Simulation summary

DFT (PBEsol) predicts that AlTi (space group P4/nmm, tetragonal) (+2% uniaxial strain along [110]) (remark: doubtful) has an E_strain of 1.693 meV per atom.
MACE-MPA-0 (machine-learned potential) gives Mg4SeTe3 (space group P-4m2) (-0.75% biaxial strain in the (100) plane) an E_strain of 0.739 meV per atom and an average of the two in-plane principal stresses (tension taken as positive) of -0.489 GPa.
DFT (PBE) predicts that TaTe4 (space group P4/mcc) (-3.6% biaxial strain in the (001) plane, other dimensions held) (remark: doubtful) has an E_strain of 26.04 meV per atom.
GFN1-xTB (tight binding) gives ordered Sn₀.₂₅Si₀.₂₅Ge₀.₅ (space group C2/m, monoclinic) (+1% biaxial strain in the (001) plane) an E_strain of 1.740 meV per atom and an average of the two in-plane principal stresses (tension taken as positive) of 1.085 GPa.
rigid-ion Morse (force field) gives α-Al₂O₃ (space group R3̄c, rhombohedral) (-3.6% biaxial strain in the (0001) plane, other dimensions held) an E_strain of 50.41 meV per atom and an average of the two in-plane principal stresses (tension taken as positive) of -29.12 GPa.
MACE-MPA-0 (machine-learned potential) predicts that cubic WO₃ (-1% uniaxial strain along [001]) has an E_strain of 2.468 meV per atom and a uniaxial tensile stress (negative in compression) of -5.575 GPa.
MACE-MPA-0 (machine-learned potential) predicts that PtIr (space group R3̄m, rhombohedral) (+1.5% biaxial strain in the (10-10) plane) has an E_strain of 9.898 meV per atom and an average of the two in-plane principal stresses (tension taken as positive) of 6.869 GPa.
DFT (PBEsol) gives Ti₃SrBa₂O₉ (space group Amm2, orthorhombic) (-0.8% biaxial strain in the (001) plane) an E_strain of 2.019 meV per atom and an average of the two in-plane principal stresses (tension taken as positive) of -3.020 GPa.
DFT (PBEsol) predicts that SnSiO4 (space group I-4) (+1% biaxial strain in the (110) plane) has an E_strain of 0.198 meV per atom and an average of the two in-plane principal stresses (tension taken as positive) of 0.386 GPa.
PBE+D3(BJ) gives MoW₃S₄Se₄ (space group Pmm2, orthorhombic) (+2% biaxial strain in the (010) plane) an E_strain of 11.43 meV per atom and an average of the two in-plane principal stresses (tension taken as positive) of 4.897 GPa.
r2SCAN meta-GGA gives ScLu₂YO₆ (space group R3, rhombohedral) (-1% biaxial strain in the (11-20) plane) an E_strain of 2.635 meV per atom and an average of the two in-plane principal stresses (tension taken as positive) of -2.524 GPa.
DFT (PBEsol) gives Sn₃Ge₄Se₄Te₃ (space group R3m, rhombohedral) (+2.4% biaxial strain in the (0001) plane, other dimensions held) an E_strain of 10.26 meV per atom and an average of the two in-plane principal stresses (tension taken as positive) of 2.635 GPa.
DFT (PBEsol) gives o-HfO₂ (space group Pca2₁, orthorhombic) (+4.5% shear strain between [100] and [010]) an E_strain of 9.467 meV per atom and a shear stress component of 6.064 GPa.
MACE-MPA-0 (machine-learned potential) predicts that LuY₃O₆ (space group R3, rhombohedral) (+1.2% biaxial strain in the (0001) plane) has an E_strain of 3.832 meV per atom and an average of the two in-plane principal stresses (tension taken as positive) of 3.482 GPa.
DFT (PBE) gives Nb6AsP5 (space group C2) (+3% uniaxial strain along [100]) an E_strain of 14.78 meV per atom and a uniaxial tensile stress (negative in compression) of 9.721 GPa.
PBE+D3(BJ) predicts that GaIn₃Se₃S (space group P3m1, trigonal) (+3% biaxial strain in the (0001) plane, other dimensions held) has an E_strain of 12.51 meV per atom and an average of the two in-plane principal stresses (tension taken as positive) of 2.494 GPa.
EAM (force field) gives L10 FeNi (space group P4/mmm, tetragonal) (-0.75% biaxial strain in the (001) plane) an E_strain of 0.507 meV per atom and an average of the two in-plane principal stresses (tension taken as positive) of -0.985 GPa.
GFN1-xTB (tight binding) gives Cu₇Ni (space group Fm3̄m, cubic) (-1% biaxial strain in the (001) plane) an E_strain of 0.372 meV per atom and an average of the two in-plane principal stresses (tension taken as positive) of -0.606 GPa.
PET-OMat-S (machine-learned potential) predicts that Sr2TiFeO6 (space group Fm-3m) (-1.5% uniaxial strain along [110]) has an E_strain of 1.346 meV per atom and a uniaxial tensile stress (negative in compression) of -2.518 GPa.
PET-OMat-S (machine-learned potential) gives rock salt SnSe (-1.5% uniaxial strain along [001]) an E_strain of 2.436 meV per atom and a uniaxial tensile stress (negative in compression) of -1.919 GPa.
PET-MAD-S 1.6 (machine-learned potential) predicts that 2H-CuGaO2 (space group P63/mmc) (+1% biaxial strain in the (0001) plane) has an E_strain of 2.002 meV per atom and an average of the two in-plane principal stresses (tension taken as positive) of 2.886 GPa.
PET-OMat-S (machine-learned potential) gives pyrochlore Sn₂Gd₂O₇ (-4.5% biaxial strain in the (001) plane, other dimensions held) an E_strain of 73.06 meV per atom and an average of the two in-plane principal stresses (tension taken as positive) of -21.31 GPa.
TPSS predicts that NbTi₂Ge₆ (space group C222, orthorhombic) (-2% biaxial strain in the (010) plane) (remark: doubtful) has an E_strain of 14.62 meV per atom.
GFN1-xTB (tight binding) predicts that Co2Ni2GeSi3 (space group Pm) (-3% biaxial strain in the (100) plane) has an E_strain of 8.994 meV per atom and an average of the two in-plane principal stresses (tension taken as positive) of -3.965 GPa.